Computed values

1. Ag2CuP4O12 (C2/c, #15): DFT (r2SCAN) elastic constant (C44) 10.1 GPa, elastic constant (C55) 24.8 GPa, elastic constant (C66) 19.5 GPa, elastic constant (C15) 3.6 GPa, elastic constant (C25) 5.6 GPa, elastic constant (C35) -0.8 GPa
2. Cs4RbF6 (R-3c): DFT (r2SCAN) volume 25.2 Å³ per atom
3. LaYSi (lanthanum yttrium silicide) (I4/mmm, #139): DFT (r2SCAN) volume 28.3 Å³ per atom
4. intermetallic RhIr2Pt (P4mm, #99): DFT (r2SCAN) interband ε2 (3 eV) 15, interband ε2 (5 eV) 4.8
5. SrRh6Ge4 (strontium rhodium germanide) (P-6m2, #187): DFT (r2SCAN) colour CIELAB (L*) 78, colour CIELAB (a*) 2, colour CIELAB (b*) 4, colour CIELAB (C*) 4
6. YSc2AgN (yttrium scandium silver nitride) (P4/mmm, #123): DFT (r2SCAN) absorption of a small sphere in water (400 to 700 nm) 18 μm²/μm³, absorption of a small sphere in water (700 to 1350 nm) 7.7 μm²/μm³
7. intermetallic Ca2AuZn (P21/m, #11): DFT (r2SCAN) reflectance (450 nm) 53 %, reflectance (550 nm) 64 %, reflectance (633 nm) 73 %, reflectance (650 nm) 74 %
8. Zr5TaSi4 (P4/m): DFT (r2SCAN) colour CIELAB (L*) 75, colour CIELAB (a*) 1, colour CIELAB (b*) 4, colour CIELAB (C*) 4